Calculated properties

[PBEsol + Kubo-Greenwood] cobalt disilicide (CoSi2) (space group Fm-3m, cubic), randomly distributed substitutional Si on Co sites, 2.9 defects per 100 lattice sites, i.e. 9% of the Co sublattice, static lattice, directionally averaged (remark: not checked against measurements): residual resistivity ρ_0 = 24.0 μΩ cm, residual resistivity per unit defect concentration = 8.3 μΩ cm per % of sites
[LDA + Kubo-Greenwood on PBEsol geometries] CoAl as a non-crystalline solid, melt-quenched, begun with parallel moments, atoms at rest, two spin channels in parallel (remark: the same calculation in PBEsol missed its lab check on glasses; spin mixing could raise it; a learned potential made the glass): residual resistivity = 167 μΩ cm
[LDA + Kubo-Greenwood on PBEsol geometries] titanium aluminide (TiAl) (space group P4/mmm, tetragonal), randomly distributed substitutional Ti on Al sites, 11.8 defects per 100 lattice sites, i.e. 24% of the Al sublattice, static lattice, directionally averaged (remark: not checked against measurements): residual resistivity ρ_0 = 122 μΩ cm, residual resistivity per unit defect concentration = 10 μΩ cm per % of sites
[PBEsol + Kubo-Greenwood] Al3Ni (space group Pnma, orthorhombic), disorder due to antisite defects, LRO parameter 0.75, ordered = 1, random = 0, no phonons, orientation-averaged (remark: not checked against measurements): residual resistivity ρ_0 = 57.5 μΩ cm
[PBEsol + Kubo-Greenwood] Pd2Si (space group P-62m), randomly placed Si atoms on Pd sites, 5.8 per 100 lattice sites, or 9% of the Pd sites, atoms at rest, averaged over directions (remark: not checked against measurements; part may come from the host's own distortion; many defects may have changed form on relaxing; a cell changed shape, which a film might not allow): residual resistivity ρ_0 = 134 μΩ cm, residual resistivity per unit defect concentration = 23 μΩ cm per % of sites
[PBEsol + Kubo-Greenwood] tantalum monocarbide (TaC) (space group Fm-3m, cubic), randomly distributed substitutional B on C sites, 12.0 defects per 100 lattice sites, i.e. 24% of the C sublattice, static lattice, directionally averaged (remark: not checked against measurements): residual resistivity ρ_0 = 9.1 μΩ cm, residual resistivity per unit defect concentration = 0.76 μΩ cm per % of sites
[PBEsol + Kubo-Greenwood] Cu20Si80 as a non-crystalline solid, quenched from the melt, no thermal motion (remark: the same calculation in r2SCAN missed its lab check on glasses; the cells have too few levels near the Fermi level for a sure extrapolation; the true value may be far higher, owing to localization; such Si-rich glasses come out far too low; not fully relaxed; a learned potential made the glass): residual resistivity = 483 μΩ cm
[r²SCAN + Kubo-Greenwood on PBEsol geometries] IrAl (space group Pm-3m, cubic), randomly distributed substitutional Ir on Al sites, 2.8 defects per 100 lattice sites, i.e. 6% of the Al sublattice, static lattice, directionally averaged (remark: not checked against measurements; spin-orbit coupling, which is left out, would probably raise it; a cell changed shape, which a film might not allow): residual resistivity ρ_0 = 128 μΩ cm, residual resistivity per unit defect concentration = 45 μΩ cm per % of sites